Computed values

1. Cu [Fm-3m], ordered alloy with Sb on 1 of 16 Cu sites, neutral Cu15Sb cell of symmetry Im-3m, in tension along [110], other stresses relaxed: r²SCAN volume change at 1% tensile strain 0.3 %, volume change at 2.5% tensile strain 0.6 %, volume change at 5% tensile strain 1.0 %, volume change at 6.2% tensile strain 1.2 %, volume change at 7.5% tensile strain 1.2 %, volume change at 8.1% tensile strain 1.2 %
2. Mo [Im-3m], ordered alloy with Sb on 1 of 16 Mo sites, neutral Mo15Sb cell of symmetry Pm-3m, in tension along [100], other stresses relaxed: r²SCAN volume change at 13.7% tensile strain 4.6 %, volume change at 15% tensile strain 4.7 %, volume change at 17.5% tensile strain 4.6 %
3. Si₃N₄ [P31c], α-Si₃N₄-type, tension along [0001] under uniaxial stress: r²SCAN volume change at 30% tensile strain 14.1 %
4. NaCl [Fm3̄m], stretched along [110], otherwise unconstrained: r²SCAN (remark: past the first instability in r2SCAN) volume change at 28.7% tensile strain 18.0 %, volume change at 30% tensile strain 19.0 %, volume change at 32.5% tensile strain 21.2 %, volume change at 35% tensile strain 23.6 %, volume change at 37.5% tensile strain 26.0 %
5. CdSe [P63mc], wurtzite structure, in shear on (0001) along [2-1-10], other stresses relaxed: r²SCAN volumetric strain at a shear strain of 1.4% 0.0 %, volumetric strain at a shear strain of 3.5% -0.1 %, volumetric strain at a shear strain of 7% -0.2 %, volumetric strain at a shear strain of 10.5% -0.5 %, volumetric strain at a shear strain of 14% -0.9 %, volumetric strain at a shear strain of 17.5% -1.5 %
6. SnO2 [P42/mnm], rutile-type structure, in tension along [001], other stresses relaxed: r²SCAN (remark: past the first instability in r2SCAN) volume change at 22.5% tensile strain 7.5 %, volume change at 25% tensile strain 8.7 %, volume change at 27.5% tensile strain 9.7 %, volume change at 30% tensile strain 10.9 %, volume change at 32.5% tensile strain 12.1 %, volume change at 35% tensile strain 13.4 %
7. SnS₂ [P3̄m1], 1T, tension along [21̄1̄0], other stresses relaxed: r2SCAN+rVV10 (remark: past the first instability in r2SCAN+rVV10) volume change at 32.5% tensile strain 8.1 %, volume change at 35% tensile strain 8.3 %
8. SiC [P63mc], wurtzite structure, in shear on (0001) along [1-100], other stresses relaxed: r²SCAN volumetric strain at a shear strain of 1.4% 0.0 %, volumetric strain at a shear strain of 3.5% 0.0 %, volumetric strain at a shear strain of 7% 0.0 %, volumetric strain at a shear strain of 10.5% -0.1 %, volumetric strain at a shear strain of 14% -0.2 %, volumetric strain at a shear strain of 17.5% -0.4 %
9. Rh₂Si [Pnma], Co₂Si-type, b < a < c, uniaxial tension along [100], all other stress components relaxed: r²SCAN volume change at 1% tensile strain 0.3 %, volume change at 2.5% tensile strain 0.7 %, volume change at 5% tensile strain 1.4 %, volume change at 7.5% tensile strain 2.0 %, volume change at 10% tensile strain 2.6 %, volume change at 12.5% tensile strain 3.3 %
10. NiSi₂ [Fm3̄m], fluorite phase, (001)[110] shear deformation with the remaining strain components free to relax: r²SCAN volumetric strain at a shear strain of 1.4% 0.0 %, volumetric strain at a shear strain of 3.5% 0.1 %, volumetric strain at a shear strain of 7% 0.2 %, volumetric strain at a shear strain of 10.5% 0.5 %, volumetric strain at a shear strain of 14% 0.9 %, volumetric strain at a shear strain of 17.5% 1.5 %
11. W [Pm3̄n], A15 structure, (001)[110] shear, all other stress components relaxed: r²SCAN (remark: the structure may change to another form before the highest stress; past the first instability in r2SCAN) volumetric strain at a shear strain of 29.8% 2.1 %, volumetric strain at a shear strain of 31.5% 2.4 %, volumetric strain at a shear strain of 35% 2.9 %, volumetric strain at a shear strain of 38.5% 3.6 %, volumetric strain at a shear strain of 42% 4.3 %, volumetric strain at a shear strain of 43.8% 4.6 %
12. TiO₂ [I4₁/amd], anatase, uniaxial-stress tensile loading along [100]: r²SCAN volume change at 1% tensile strain 0.2 %, volume change at 2.5% tensile strain 0.7 %
13. NbN [Fm-3m], under a constant hydrostatic pressure of 4 GPa, in tension along [111], other stresses relaxed, stress and strain counted from the hydrostatic state: r²SCAN (remark: in r2SCAN the structure is unstable, or nearly so, even before it's strained) volume change at 60% tensile strain 30.2 %
14. AlAs [F4̄3m], under (111)[1̄1̄2] shear, all other stress components relaxed: r²SCAN (remark: past the first instability in r2SCAN) volumetric strain at a shear strain of 31.5% -1.3 %, volumetric strain at a shear strain of 35% -1.5 %
15. Mo2C [Pbcn], ζ-Fe2N-type structure, axes a < c < b, in tension along [100], other stresses relaxed: r²SCAN volume change at 1% tensile strain 0.3 %, volume change at 2.5% tensile strain 0.8 %, volume change at 5% tensile strain 1.6 %, volume change at 7.5% tensile strain 2.3 %, volume change at 10% tensile strain 3.2 %, volume change at 12.5% tensile strain 4.2 %
16. HfC [Fm-3m], in tension along [110], other stresses relaxed: r²SCAN volume change at 1% tensile strain 0.6 %, volume change at 2.5% tensile strain 1.5 %, volume change at 5% tensile strain 3.1 %, volume change at 7.5% tensile strain 4.7 %, volume change at 10% tensile strain 6.4 %, volume change at 12.5% tensile strain 8.0 %
17. FeAl [Pm3̄m], under (112)[1̄1̄1] shear, all other stress components relaxed: r²SCAN (remark: a lower, probably false magnetic state was set aside; run without spin, though a magnetic state lies lower at the highest stress; past the first instability in r2SCAN) volumetric strain at a shear strain of 26.2% 2.1 %, volumetric strain at a shear strain of 27.1% 2.3 %, volumetric strain at a shear strain of 28% 2.3 %
18. AlN [F4̄3m], stretched along [100], otherwise unconstrained: r²SCAN volume change at 1% tensile strain 0.3 %, volume change at 2.5% tensile strain 0.8 %, volume change at 5% tensile strain 1.8 %, volume change at 7.5% tensile strain 2.8 %, volume change at 10% tensile strain 4.0 %, volume change at 12.5% tensile strain 5.3 %
19. TiN [Fm3̄m], ordered Cr-for-Ti substitution (1 per 8 Ti sites), neutral Ti7CrN8 cell of symmetry Fm-3m, in tension along [100], other stresses relaxed: r²SCAN (remark: the magnetic moment jumps along the path) volume change at 1% tensile strain 0.6 %, volume change at 2.5% tensile strain 1.6 %, volume change at 5% tensile strain 3.3 %, volume change at 6.2% tensile strain 4.1 %, volume change at 7% tensile strain 4.7 %
20. Ge₃N₄ [P6₃/m], β-Si₃N₄ type, pure shear stress on the (011̄0) plane in the [0001] direction: r²SCAN volumetric strain at a shear strain of 21% -1.6 %, volumetric strain at a shear strain of 22.8% -2.0 %
21. GaN [F4̄3m], under (111)[11̄0] shear, all other stress components relaxed: r²SCAN volumetric strain at a shear strain of 38.5% -5.4 %, volumetric strain at a shear strain of 42% -6.6 %
22. CoAl [Pm3̄m], (110)[001] shear at a constant hydrostatic pressure of 8 GPa, other stress components relaxed, stress and strain relative to the hydrostatic state: r²SCAN (remark: run without spin, though a magnetic state lies lower at the highest stress) volumetric strain at a shear strain of 21% 2.8 %, volumetric strain at a shear strain of 24.5% 3.7 %, volumetric strain at a shear strain of 28% 4.6 %, volumetric strain at a shear strain of 31.5% 5.6 %, volumetric strain at a shear strain of 35% 6.5 %
23. InAs [F4̄3m], stretched along [221], otherwise unconstrained: r²SCAN volume change at 1% tensile strain 0.5 %, volume change at 2.5% tensile strain 1.2 %, volume change at 5% tensile strain 2.4 %, volume change at 7.5% tensile strain 3.7 %, volume change at 10% tensile strain 4.8 %, volume change at 12.5% tensile strain 5.9 %
24. SrF₂ [Fm3̄m], fluorite phase, (001)[110] shear deformation with the remaining strain components free to relax: r²SCAN volumetric strain at a shear strain of 1.4% 0.0 %, volumetric strain at a shear strain of 3.5% 0.0 %, volumetric strain at a shear strain of 7% 0.1 %, volumetric strain at a shear strain of 10.5% 0.3 %, volumetric strain at a shear strain of 14% 0.5 %, volumetric strain at a shear strain of 17.5% 0.7 %
25. TiSi₂ [P6₂22], C40 structure, (112̄1)[1̄21̄3̄] shear, all other stress components relaxed: r²SCAN volumetric strain at a shear strain of 1.4% 0.1 %, volumetric strain at a shear strain of 3.5% 0.2 %, volumetric strain at a shear strain of 7% 0.4 %, volumetric strain at a shear strain of 10.5% 0.7 %, volumetric strain at a shear strain of 14% 1.1 %, volumetric strain at a shear strain of 17.5% 1.5 %
26. GeTe [R3m], polar rhombohedral structure, in biaxial tension in (10-10), equal strains in the plane, free along its normal: r²SCAN (remark: past the first instability in r2SCAN) volumetric strain under a biaxial strain of 6% 8.4 %, volumetric strain under a biaxial strain of 8% 11.1 %, volumetric strain under a biaxial strain of 10% 13.6 %, volumetric strain under a biaxial strain of 12% 16.0 %, volumetric strain under a biaxial strain of 14% 18.3 %, volumetric strain under a biaxial strain of 16% 20.6 %
27. PtAl₂ [Fm3̄m], cubic fluorite phase, [221] tensile loading, zero lateral and shear stresses: r²SCAN volume change at 1% tensile strain 0.3 %, volume change at 2.5% tensile strain 0.8 %, volume change at 5% tensile strain 1.6 %, volume change at 7.5% tensile strain 2.3 %, volume change at 10% tensile strain 2.7 %
28. GaAs [F4̄3m], ordered B-for-Ga substitution (1 per 8 Ga sites), charge-neutral Ga₇BAs₈ cell with F4̄3m symmetry, under [111] uniaxial tensile stress, remaining stresses zero: r²SCAN (remark: the structure may change to another form before the highest stress) volume change at 10% tensile strain 7.4 %, volume change at 12.5% tensile strain 9.5 %, volume change at 13.8% tensile strain 10.6 %, volume change at 15% tensile strain 11.7 %, volume change at 17.5% tensile strain 14.0 %, volume change at 20% tensile strain 16.5 %
29. Ru [P63/mmc], ordered alloy with Cu on 1 of 16 Ru sites, neutral Ru15Cu cell of symmetry P-6m2, in tension along [0001], other stresses relaxed: r²SCAN (remark: run without spin, though a magnetic state lies lower at the highest stress) volume change at 1% tensile strain 0.5 %, volume change at 2.5% tensile strain 1.3 %, volume change at 5% tensile strain 2.8 %, volume change at 7.5% tensile strain 4.3 %, volume change at 8.8% tensile strain 5.0 %, volume change at 10% tensile strain 5.7 %
30. CaO [Fm-3m], in tension along [111], other stresses relaxed: r²SCAN volume change at 1% tensile strain 0.6 %, volume change at 2.5% tensile strain 1.4 %, volume change at 5% tensile strain 3.0 %, volume change at 7.5% tensile strain 4.7 %, volume change at 10% tensile strain 6.6 %, volume change at 12.5% tensile strain 8.7 %
31. TiAl [P4/mmm], L1_0 structure, deformed only along the normal to (100), lattice in the plane held: r²SCAN (remark: run without spin, though a magnetic state lies lower at the highest stress) volume change at 18% tensile strain 18.0 %
32. CoSi₂ [Fm3̄m], fluorite phase, (110)[001] shear deformation with the remaining strain components free to relax: r²SCAN (remark: the structure may change to another form before the highest stress; past the first instability in r2SCAN) volumetric strain at a shear strain of 14.9% 0.6 %, volumetric strain at a shear strain of 15.8% 0.7 %, volumetric strain at a shear strain of 16.6% 0.8 %, volumetric strain at a shear strain of 17.5% 0.8 %, volumetric strain at a shear strain of 21% 0.9 %, volumetric strain at a shear strain of 24.5% 0.9 %